DFT results

[DFT (r2SCAN)] Sr2Ca(BO3)2 [C2/m]: shear modulus = 44.5 GPa, elastic modulus (E) = 116 GPa, negative ratio of transverse to axial strain = 0.30, mass density = 4.01 g/cm3, bulk modulus B = 96.1 GPa, universal anisotropy = 1.9
[r2SCAN+rVV10] CsBiP2S6 [P2_1]: shear modulus = 7.6 GPa, elastic modulus (E) = 20.2 GPa, negative ratio of transverse to axial strain = 0.32, mass density = 3.76 g/cm3, bulk modulus B = 18.5 GPa, universal anisotropy = 2.1
[DFT (r2SCAN)] Ca2Mn2Ge2N [C2/m]: shear modulus = 53.1 GPa, elastic modulus (E) = 128 GPa, negative ratio of transverse to axial strain = 0.20, mass density = 4.67 g/cm3, bulk modulus B = 71.4 GPa, universal anisotropy = 0.40
[DFT (r2SCAN)] ErRh2B2C [I4/mmm]: shear modulus = 51.7 GPa, elastic modulus (E) = 144 GPa, negative ratio of transverse to axial strain = 0.39, mass density = 9.30 g/cm3, bulk modulus B = 218 GPa, universal anisotropy = 3.2
[DFT (r2SCAN)] Nb4InC2S [P-6m2]: shear modulus = 104 GPa, elastic modulus (E) = 262 GPa, negative ratio of transverse to axial strain = 0.26, mass density = 7.60 g/cm3, bulk modulus B = 180 GPa, universal anisotropy = 0.20
[DFT (r2SCAN)] Ag4ZnAl7 [P-3m1]: shear modulus = 38.0 GPa, elastic modulus (E) = 101 GPa, negative ratio of transverse to axial strain = 0.33, mass density = 5.84 g/cm3, bulk modulus B = 96.3 GPa, universal anisotropy = 0.53
[DFT (r2SCAN)] Ti4C3N [Pm-3m]: shear modulus = 210 GPa, elastic modulus (E) = 502 GPa, negative ratio of transverse to axial strain = 0.19, mass density = 5.04 g/cm3, bulk modulus B = 274 GPa, universal anisotropy = 0.00
[DFT (r2SCAN)] La2Zn [P4/mmm]: shear modulus = 22.9 GPa, elastic modulus (E) = 56.8 GPa, negative ratio of transverse to axial strain = 0.24, mass density = 6.24 g/cm3, bulk modulus B = 36.3 GPa, universal anisotropy = 0.86